First-principles data

| compound | symmetry | case | functional | remark | result |
|---|---|---|---|---|---|
| marcasite-type RuP2 | - | - | LDA | without LO-TO splitting | maximum zone-center phonon frequency (no LO-TO splitting) 517 1/cm |
| Mo-Ag compound Mo3Ag | Pm-3m | - | PBEsol | - | softest optical mode frequency at q = 0 (negative if unstable) 155.9 1/cm; λ 0.500; electron mean free path at room temperature 6.900 nm |
| B2 CuPd | - | - | optB86b-vdW | doubtful | density of electronic states g(E) within roughly 0.2 eV on either side of the Fermi level 0.677 states/eV per atom |
| ordered Sc0.5Ga0.5N | R-3m | constrained to the ScInN2 lattice | PBEsol | - | avg. NN distance r_NN 2.268 Å; Ga-site bond length averaged over the 6 nearest neighbours 2.256 Å |